DFT results

[r²SCAN] LiAlSiS₄ (I4̄, tetragonal): heat of formation = -1.2 eV/atom